PBEsol+DMFT gives MoGeSi [C2/c] a largest local d moment surviving at long times in the paramagnet of 0.009 Bohr magnetons, a maximum equal-time d-shell moment of 1.712 Bohr magnetons and a mass enhancement m*/m of 1.071.
rVV10 predicts that SnSiS2Te2 [P21] (remark: doubtful) has an orientationally averaged effective hole mass (harmonic average) of 1.780 m₀.
HSE06 gives Sc₄PSe₃ [No. 221] ((111) plane strained biaxially by -2%) an atomic volume of 19.3 Å^3/atom.
HSE06 predicts that ordered LaCo₂BSi₀.₅Ge₀.₅ [No. 38] has an atomic volume of 14.9 Å^3/atom.